compound & symmetry & case & functional & calculated energy gap [eV] & expt. \\
\hline
GeSiN₂O & P2₁, no. 4 & (001) biaxial strain, ε = +2.4% & HSE06@PBE & 5.02 & - \\
Pb₆S₃SeTe₂ & C2/m, no. 12 & uniaxial strain ∥ [100]: +1.6%, transverse dimensions constant & DFT-PBE & 0.52 & - \\
wurtzite CdS & P63mc & - & DFT-r2SCAN & 1.61 & band gap = 2.4 eV (bulk) \\
TaNS & P2₁/c, no. 14 & - & DFT-HSE06 & 0.64 & - \\